First-principles data

tetragonal ordered Cd₀.₅Zn₀.₅Te(110) surface (No. 122), 8.9 Å thick film by HSE06 hybrid DFT -> ionization potential 5.72 eV
trigonal BeCd₃S₂Se₂ (No. 156) by PBE0@PBE -> calculated widest gap near the Fermi level 2.491 eV, calculated gap between filled and empty levels 2.491 eV
cubic ordered Zn₀.₇₅Cd₀.₂₅S (No. 215) by PET-OMAD-S+D3(BJ) (machine-learned potential) -> elastic Debye temperature 304.4 K
Ga2PSb (R3m), (11-20) surface, 4.0 Å film by DFT (PBE) (remark: doubtful: it includes the strain energy of another functional's geometry) -> surface energy 0.35 J/m2
HfNbCN (R3m), neutral Nb vacancy, 28-atom cell by DFT-LDA -> density of states within about 0.4 eV of the Fermi level 0.251 states/eV per atom
cubic AlP(110) surface, 7.7 Å thick film by DFT (PBE) -> electron affinity 4.35 eV
hexagonal NbWS₂Se₂ (No. 187), neutral W vacancy defect, simulation box of 24 atoms by PBE+D3(BJ) -> density of states within about 0.4 eV of the Fermi level 0.733 states/eV per atom
orthorhombic IrCu₂Al₃ (No. 65), neutral Cu-on-Al antisite defect (8-fold site), 24-atom simulation cell, with respect to the elemental phases by rSCAN (remark: doubtful: it includes the strain energy of another functional's geometry) -> formation energy 0.74 eV
monoclinic ordered Ta₀.₅Nb₀.₅Al₃ (No. 12) by RPBE -> density of states within about 0.4 eV of the Fermi level 0.164 states/eV per atom
orthorhombic Ga₂AlAs₃(100) surface (No. 44), 6.1 Å thick film by HSE06@PBE -> electron affinity 4.57 eV
Sn2Si3C4Ge (Cm), P substituting for C (site 3 of 4), 1 in 12 by r2SCAN+D3(BJ)-ATM -> density of states within about 0.4 eV of the Fermi level 0.130 states/eV per atom
monoclinic ordered Sn₀.₅Si₀.₅O₂ (No. 5) by PBE+D3(BJ) (remark: doubtful) -> hole mass (harmonic mean over directions) 5.870 m_e
orthorhombic SrEuSi₂Ge₂ (No. 44) by DFT (PBEsol) (remark: doubtful) -> density of states within about 0.4 eV of the Fermi level 1.113 states/eV per atom
tetragonal BaIr₂P₂(101) surface (No. 139), 3.8 Å thick film by DFT (PBEsol) -> mean distance to the nearest neighbour 2.442 Å, distance between the film's outermost nuclei 2.422 Å, shortest distance between two atoms 2.246 Å
Bi2Te2S (R-3m), sheet, 2 layers by PET-OMAD-S+D3(BJ) (machine-learned potential) -> lowest optical phonon at the zone centre (negative if imaginary) 15.91 cm⁻¹
orthorhombic ordered W₀.₅Mo₀.₅N(100) surface (No. 44), 4.3 Å thick film by DFT (PBEsol) -> surface energy 2.34 J/m2